Q: What does r²SCAN+rVV10 give for o-HfO2 (Pca2₁, polar) (pinned to the (011) surface mesh of the polar phase at +2% biaxial strain, own lowest-energy film orientation)?
A: The mean Hf charge state from Bader partitioning, positive for electron loss is 2.73 e and the mean O charge state from Bader partitioning, positive for electron loss is -1.37 e.

Q: What does r²SCAN+rVV10 give for monoclinic (P21/c) Hf0.5Zr0.5O2 (clamped to the polar phase's (001) plane at 0% biaxial strain, in its own lowest orientation, one quasi-random Hf16Zr16O64 cell)?
A: The mean Hf charge state from Bader partitioning, positive for electron loss is 2.72 e, the mean Zr charge state from Bader partitioning, positive for electron loss is 2.68 e and the mean O charge state from Bader partitioning, positive for electron loss is -1.35 e.